| compound | space group | theory | bulk interlayer spacing [Å] | minimum interlayer atom–atom distance [Å] |
|---|---|---|---|---|
| monoclinic C₃H₅CuN₄S | No. 14 | r2SCAN+rVV10 | 8.25 | 2.26 |
| orthorhombic Au₂(SeO₃)₂(SeO₄) | No. 36 | r2SCAN+rVV10 | 4.13 | 2.97 |